Task: estimate the transition-state theory on HSE06-D3(BJ)//r2SCAN+rVV10 result for the etch step (*Si)GeHCl2 + HF(g) → *SiH + GeHCl2F(g) (HF breaking the last Ge-Si back bond) on Si(111) surface with each topmost Si atom bonded to one H atom (computational cell spanning 1.15 nm² in the surface plane) (remark: r2SCAN+rVV10 missed its lab check on barriers).
Answer: log10(r/s⁻¹) for barrier crossing per vacant site from the gas at 1 Torr and 25 °C -29.2, log10(r/s⁻¹) for barrier crossing per vacant site from the gas at 1 Torr and 250 °C -15.5, log10(r/s⁻¹) for barrier crossing per vacant site from the gas at 1 Torr and 600 °C -8.1, log10 of the forward rate constant (s⁻¹) at 25 °C, starting from the adsorbed reactant -23.8 and log10 of the forward rate constant (s⁻¹) at 250 °C, starting from the adsorbed reactant -8.6

Q: What does transition-state theory on RPBE//r2SCAN+rVV10 give for the reaction OH* + MeSO3H → O3SMe* + H2O (surface group's replacement) on amorphous SiO2 with 4.1×10¹⁴ OH/cm² (cell cross-section 1.45 nm² parallel to the surface) (remark: not checked against measurements; one patch of a glass that a learned potential made)?
A: The log10(rate/s⁻¹) per free site from the gas at 1 Torr, 200 °C is -11.5, the log10(rate/s⁻¹) per free site from the gas at 1 Torr, 300 °C is -9.7, the log10(rate/s⁻¹) per free site from the gas at 1 Torr, 400 °C is -8.5, the base-10 logarithm of the rate constant (s⁻¹) at 100 °C, with the adsorbed state as the initial state is -4.7, the base-10 logarithm of the rate constant (s⁻¹) at 200 °C, with the adsorbed state as the initial state is -1.4 and the base-10 logarithm of the rate constant (s⁻¹) at 300 °C, with the adsorbed state as the initial state is 0.7.